Computed values

compound; symmetry; functional; largest atomic moment [μB]; magnetisation [T]; size of the spin polarisation at Fermi level [%]; lead of parallel spins over the best other order [meV per magnetic atom]
MgMnAu4Zn2; R-3m; r2SCAN meta-GGA; 4.17; 0.00; 0.0; -11